| Crystal | Case | Method | Remark | Result |
|---|---|---|---|---|
| Ni(iPr-amd)2/SiH2I2 thermal ALD of NiSi on Ni/Si-terminated NiSi(111) | doses: 10 Pa for 2 s then 100 Pa for 10 s, with 5 s purges, iPr-amd: N,N'-diisopropylacetamidinate | a mean-field microkinetic model on RPBE//rev-vdW-DF2 (worse than guessing on published processes) | this model missed its lab check; growth from the precursor alone may be false; the precursor already loosens a ligand as it lands; the model has no sink for the precursor's carbon, so any that stays limits growth; some by-products' volatility is assumed; no growth of NiSi; that may be false, as this functional puts deposition too far uphill | net areal density of Ni atoms added per cycle at 300 °C 0.0056 atoms/nm²; net areal density of Si atoms added per cycle at 300 °C 0.0062 atoms/nm²; net areal density of Ni atoms added per cycle at 400 °C 0.00 atoms/nm²; net areal density of Si atoms added per cycle at 400 °C 0.043 atoms/nm² |
| thermal ALD of Ni on Ni(111) from Ni(CH2CHCH2)Cp, then H2 | doses: 10 Pa for 2 s then 100 Pa for 10 s, with 5 s purges | a mean-field microkinetic model on rev-vdW-DF2 (worse than guessing on published processes) | this model missed its lab check; the model has no sink for the precursor's carbon, so any that stays limits growth; self-limited growth | net areal density of Ni atoms added per cycle at 300 °C 2.1 atoms/nm²; net areal density of Ni atoms added per cycle at 400 °C 2.2 atoms/nm² |
| thermal ALD of Ni2Si on Ni-terminated δ-Ni2Si(100) (axes b < a < c) from Ni(CO)4, then SiH3Cl | doses: 10 Pa for 2 s then 100 Pa for 10 s, with 5 s purges | a mean-field microkinetic model on r²SCAN+rVV10//rev-vdW-DF2 (worse than guessing on published processes) | this model missed its lab check; growth from the precursor alone may be false; the model has no sink for the precursor's carbon, so any that stays limits growth; saturation is unsure, as dense layers rebuild the surface; unlimited, CVD-like growth from an endless supply of gas, off the film's composition, with solid NiCl2 favoured | net areal density of Ni atoms added per cycle at 100 °C 680 atoms/nm²; net areal density of Si atoms added per cycle at 100 °C 0.00 atoms/nm² |